Calculated properties

Cd<sub>2</sub>P<sub>2</sub>Se<sub>6</sub> (space group R-3)
functional: vdW-DF3-opt2
formation enthalpy: -0.29 eV atom⁻¹